compound  space group  case  method  remark  result
fluorine-passivated β-Ga<sub>2</sub>O<sub>3</sub>(010) with 11.6 fluorine atoms per nm²  -  ligand transfer F* + HI → I* + HF, which hands I to a top Ga atom (originally bonded to 3 F and 2 O), lateral cell area of 1.37 nm²  r2SCAN+rVV10  this method missed its lab check on barriers; a higher saddle may lie on the way; the ligand ends on another atom; the saddle covers only a later part of the step; the saddle may be that of another motion; the surface is metastable, as it has a lower form  overall barrier (largest rise from any state to a later one, desorption included) 0.79 eV
Sc–Bi pair (neutral atoms, isolated)  -  lowest state found, referenced to the free atoms  scalar-relativistic LDA  not checked against measurements; lacks spin-orbit coupling, which matters here  interaction energy (1.8 Å apart) 6.093 eV; interaction energy (2 Å apart) 0.434 eV; interaction energy (2.2 Å apart) -2.186 eV; interaction energy (2.4 Å apart) -3.144 eV
Pt  Fm-3m, #225  freestanding 1.8 nm thick membrane with (110) surface orientation, made, conduction along [001] at 300 K, 13 atomic planes thick  PBEsol + non-self-consistent spin-orbit coupling  not checked against measurements  ballistic conductance per width 22.7 G₀/nm; ballistic conductance per cross-sectional area 0.977 ×10¹⁵ S/m²; ratio to the bulk's ballistic conductance per area 0.555; ratio to the bulk's conductivity (at the same constant relaxation time) 0.295
organosilicate glass (SiCOH) with two methyl groups to three Si (modelled as Si27C18O45H54)  -  reaction Si-O + H2O → Si-OH + H-O of one molecule with one Si-O bond, at one 1.63 Å bond picked as typical, with the attacked Si bonded to 3 O and 1 C, and the leaving O to 2 Si at an angle of 145° to the bond  transition-state theory on r2SCAN+rVV10  not checked against measurements; the glass is a bond-switching model; no tunnelling or back reaction  log10 of the prefactor in s⁻¹ (including the zero-point term, 900 °C) 11.9
clean Mo(110)  -  surface Mo atom (bonded to 10 Mo, and to C and W of the adsorbate; level with the adsorbate-free surface's top heavy atom) beside the adsorbed product of the step W(CO)6 → W(CO)5* + CO*, at a coverage of 0.89/nm²  r2SCAN+rVV10  the product may have lower forms  shortest bond length Mo-Mo 2.61 Å; longest bond length Mo-Mo 3.40 Å; bond length Mo-C (to the adsorbate) 2.25 Å; bond length Mo-W (to the adsorbate) 2.74 Å
Rh  Fm-3m, #225  Al_Rh–Al_Rh defect pair, cell with 108 lattice sites, actual separation 2.82 Å, nominal site separation 2.69 Å, 4 mutual host neighbours  DFT-r2SCAN  -  change in the relaxation volume on pairing 0.1 Å³; largest displacement of a host atom 0.04 Å; Bader charge of Al 2.04 e; shortest Al-Rh distance 2.63 Å; displacement of Al off the lattice site 0.06 Å
the reaction MoOBr4* → MoBr4* + O* on Si-terminated hexagonal MoSi2(10-11)  -  -  harmonic transition-state theory on r2SCAN+rVV10//rev-vdW-DF2  the same calculation in rev-vdW-DF2 missed its lab check on barriers; only an estimate, as no saddle converged; further bonds break past the saddle  log10 of the reaction probability per collision from the gas (300 °C) 0.0
Si(111) with a monolayer of hydrogen (one H bound to each top Si)  -  reaction Si-H* + AlCl3 → Si-AlCl2* + HCl (ligand exchange on a hydrogen-ended surface), periodic cell with a 1.15 nm² cross section  rev-vdW-DF2//r2SCAN+rVV10  not checked against measurements  adsorption energy before reaction (negative if bound) -0.65 eV; reaction energy (from the separated reactants to the separated products) 0.83 eV; reaction energy (from the separated reactants to the adsorbed products, before desorption) 0.37 eV; desorption energy of the gaseous product 0.46 eV
polar orthorhombic (Pca21) Hf0.5Zr0.5O2 with Mg on 3.12% of the cation sites and compensating vacancies on 1.56% of the O sites  -  clamped to the polar phase's (001) plane at -2% biaxial strain, in its own lowest orientation, one quasi-random Zr16Hf15MgO63 cell  DFT-PBEsol  not checked against measurements  energy relative to the polar Pca21 film -23.9 meV per formula unit
gaseous AsO(OH)2⁻  -  singlet, anion of: dihydroxooxoarsenic  ωB97X-D3(BJ)  -  Hirshfeld charge on the As atom 0.18 e; Hirshfeld charge on the lone O on the central As -0.60 e; Hirshfeld charge on each hydroxo ligand -0.29 e
amorphous Si3N4 with 4.3 NH2 and 4.3 NH per nm²  -  reaction N-H* + MoO2(acac)2 → N-MoO2(acac)* + Hacac (MoO2(acac)2 = bis(acetylacetonato)dioxomolybdenum), 2.33 nm² cell, gas at 10 Pa  transition-state theory on r2SCAN+rVV10  this method missed its lab check on sticking probabilities; a lower path may exist; its edge-sharing tetrahedra may be unusually reactive; one patch of a glass that a learned potential made; the slab has a lower form  log10 of the net rate per site in s⁻¹, ignoring competing reactions (150 °C) 3.0; log10 of the net rate per site in s⁻¹, ignoring competing reactions (250 °C) 1.9; log10 of the net rate per site in s⁻¹, ignoring competing reactions (350 °C) 1.1; log10 of the net rate per site in s⁻¹, ignoring competing reactions (450 °C) 0.6
Al_Mo in free-standing monolayer 2H-MoTe<sub>2</sub>  -  -  DFT-HSE06  a charge is only barely stable; such values missed their lab check  transition level above valence band (+1/0) 0.00 eV; transition level below conduction band (+1/0) 1.57 eV; transition level relative to the vacuum level (+1/0) -5.21 eV